Simulation summary

formula  case  theory  remark  result
nitrogen incorporated in place of oxygen in an amorphous InGaZnO<sub>4</sub> network quenched at 270 kelvin per picosecond  at an O site originally bonded to Ga at 1.90 Å, Zn at 1.98 Å, Zn at 2.05 Å, In at 2.19 Å  DD-PBE0  a learned potential made the glass; not checked against measurements, and a related check on crystals missed; one site in one model  reaction energy for filling the oxygen vacancy with ½N<sub>2</sub> (charge state 0 → -1, Fermi level at the CBM, negative if favorable) -0.76 eV; reaction energy for filling the oxygen vacancy with ½N<sub>2</sub> (charge state +2 → -1, Fermi level at the CBM, negative if favorable) -0.59 eV
α-cristobalite SiO2(101) with 4.9 single silanols per nm²  band of the O-H stretch of weakly hydrogen-bonded OH bonded to Si (one mode per cell) at the reacting site after the step O-H* + SiH3(NiPr2) → O-SiH3* + HNiPr2, 1.6 nm² cell  r²SCAN+rVV10  not checked against measurements; the product may have lower forms  IR intensity per cell with the field normal to the surface 2.1 km/mol